Simulation summary

DFT-r2SCAN gives B20 NiSi (P213) a solar absorptivity of a planar surface of 41 %, a localized surface plasmon resonance quality factor −ε_1/ε_2 at 633 nm of 0.21, a reflectance (633 nm) of 60 %, a luminous transmittance in daylight (10 nm film) of 23 %, a polarised reflectance contrast ΔR at 633 nm of 0 points and a ratio of the two largest principal plasma energies (smaller/larger) of 1.
DFT-HSE06 predicts that cesium gold chloride (Cs4AuCl3) (#123) has a theoretical minimum direct band gap of 3.35 eV.
r2SCAN+rVV10 predicts that Ba3GeSi2O9 (#15) has a mass density of 4.40 g cm⁻³, an energy above the convex hull of competing phases of 6 meV atom⁻¹ and a cohesive energy (E_coh) of 6.10 eV atom⁻¹.
DFT-r2SCAN gives LaTh2 (I4/mmm) a net magnetic moment μ of 0.00 μB/atom.
DFT-r2SCAN predicts that cesium cadmium antimonide (CsCdSb) (#198) has a mass density of 5.05 g cm⁻³, an energy above the convex hull of competing phases of 52 meV atom⁻¹ and a cohesive energy (E_coh) of 1.91 eV atom⁻¹.
HSE06+D3 gives hafnium zirconium sulfide (HfZrS6) (#6) a theoretical E_gap of 1.86 eV.
DFT-PBEsol gives Li2AgSn intermetallic (#216) a twice the first moment of the Eliashberg function α²F(ω) of 159 meV² and a logarithmic average phonon frequency ω_log of 13.2 meV.
DFT-r2SCAN predicts that lithium copper hafnium selenide (LiCuHfSe3) (#36) has a net magnetic moment μ of 0.00 μB/atom.
DFT-r2SCAN predicts that potassium lutetium zinc germanide (KLu2Zn3Ge3) (#187) has a √⟨v_F²⟩ of 4.14 10⁵ m/s and a ratio of the second-smallest to the smallest plasma frequency of 2.6.
r2SCAN+rVV10 predicts that KCu2NbSe4 (Ama2) (remark: without LO-TO splitting) has a highest-frequency Γ mode without LO–TO splitting of 333 cm⁻¹.
r2SCAN+rVV10 predicts that KGe5As3P4 (Pmc21) has a volume of 27.4 Å³ per atom.
DFT-r2SCAN predicts that SrIn4 intermetallic (#12) has a volume of 29.2 Å³ per atom.